ruthenium deposition on Ru(10-15) via successive (η6-PhEt)Ru(η4-butadiene) and H2O thermal ALD half-cycles, doses: 10 Pa for 2 s then 100 Pa for 10 s, with 5 s purges, PhEt: ethylbenzene by a mean-field microkinetic model on optB88-vdW//rev-vdW-DF2 (worse than guessing on published processes) (remark: this model missed its lab check; every site acts as a step edge in the model; the precursor already loosens a ligand as it lands; the model has no sink for the precursor's carbon, so any that stays limits growth; no growth of Ru, with solid C favoured; that may be false, as this functional puts deposition too far uphill) → net Ru deposition per ALD cycle at 100 °C 0.00 atoms/nm²
thermal ALD of RuSi on Ru/Si-terminated CsCl-type RuSi(110) from Ru(EtCp)2, then Si3H8, doses: 10 Pa for 2 s then 100 Pa for 10 s, with 5 s purges by a mean-field microkinetic model on r2SCAN+rVV10//rev-vdW-DF2 (worse than guessing on published processes) (remark: this model missed its lab check; growth from the precursor alone may be false; the model has no sink for the precursor's carbon, so any that stays limits growth; no growth of RuSi, with solid SiC favoured; that may be false, as this functional puts deposition too far uphill) → net Ru deposition per ALD cycle at 100 °C 0.00 atoms/nm², net Si deposition per ALD cycle at 100 °C 0.00 atoms/nm², net Ru deposition per ALD cycle at 200 °C 0.00 atoms/nm², net Si deposition per ALD cycle at 200 °C 0.00 atoms/nm², net Ru deposition per ALD cycle at 300 °C 0.00 atoms/nm², net Si deposition per ALD cycle at 300 °C 0.00 atoms/nm²